When a Ga dangling bond (backed by three N) with added Cl near the interface of Al2O3 on Al0.25Ga0.75N(0001) (0.8 Å into the Al0.25Ga0.75N from interface 1, the Ga face, (0001), of Al0.25Ga0.75N against Al2O3) is calculated with HSE06 hybrid DFT (remark: one site in one model; the site was built around H, so may be tight; a lower structure may be missing; not checked against measurements), the defect passivation energy with a reservoir of Cl₂ molecules and a mid-gap Fermi level in Al₀.₂₅Ga₀.₇₅N (negative for an exothermic reaction) is -0.47 eV and the passivation reaction energy (negative if exothermic) from HCl, releasing 1/2 H2 (Fermi level at mid-gap of Al0.25Ga0.75N) is 0.51 eV.